Within LDA on r²SCAN+rVV10 geometries, a free-standing (001) slab of polar orthorhombic (Pca21) Hf0.5Zr0.5O2 with 8 cation layers (polar axis c, Hf and Zr in alternate planes, with 2 H2O taken up on each face per 26 Å² cell, faces named by its polarization as cut) (remark: not checked against measurements; the film left that phase as it relaxed, and what it became depends on the search) is found to have a slab energy in excess of the bulk crystal and free H2O at 0 K, divided by the total area of both surfaces of -0.629 J m⁻² and an energy above the monoclinic bulk (space group P21/c), with H2O referenced to the free molecule at 0 K of -85.8 meV per cation.